{"formula": "gaseous Ge(tfac)2", "case": "tfac: trifluoroacetylacetonato", "xc": "PBE0-D3(BJ)", "smallest Ge-O interatomic distance, central atom to ligand [Å]": 1.953, "largest Ge-O separation between central Ge and a ligand O [Å]": 2.190, "intrinsic atomic orbital partial charge on the central germanium [e]": 0.87, "Bader partial charge on the Ge centre [e]": 1.43}